First-principles data

With optB88-vdW//rev-vdW-DF2, we obtain for the reaction MoCp(CO)2(NO)* + O* → MoCp(CO)(NO)* + CO2* on Mo(110) precovered with 4.6 O per nm² (1.75 nm² surface supercell) (remark: the same calculation in rev-vdW-DF2 missed its lab check on clean surfaces' barriers; the barrier may be too high, as the path starts above the reactants' lowest state; the clean surface's cell may differ in width; the clean surface's value is doubtful) a ΔE$_{a}$,app (covered − clean), with gas-phase reference states of 1.17 eV. Calculations on the reaction Rh(Me-amd)(CO)2* → Rh(CO)2* + Me-amd* on Rh(111) precovered with 5.7 NH per nm² (1.57 nm² cell, Me-amd: N,N'-dimethylacetamidinate) with RPBE//rev-vdW-DF2 (remark: the barrier may be too high, as the path starts above the reactants' lowest state; it binds differently on the clean surface) yield a ΔE$_{a}$,app (covered − clean), with gas-phase reference states of 1.40 eV. With optB88-vdW//rev-vdW-DF2, we obtain for the reaction Ru(Me-amd)2(CO)2* → Ru(CH3NC(CH3)NCH2)(Me-amd)(CO)2* + H* on Ru(10-15) precovered with 5.9 O per nm² (1.69 nm² cell, Me-amd: N,N'-dimethylacetamidinate) (remark: the same calculation in rev-vdW-DF2 missed its lab check on clean surfaces' barriers; the layer rearranges into a higher form than its reference, and a lower one may exist; the search may have missed a lower arrangement of the layer; it binds differently on the clean surface) a ΔE$_{a}$,app (covered − clean), with gas-phase reference states of 1.89 eV. Calculations on the reaction Ir(MeCp)(chd)* → Ir(chd)* + (MeCp)* on Ir(211) precovered with 5.5 H per nm² (1.82 nm² cell, chd: 1,3-cyclohexadiene) with RPBE//rev-vdW-DF2 (remark: it binds differently on the clean surface) yield a ΔE$_{a}$,app (covered − clean), with gas-phase reference states of 0.99 eV.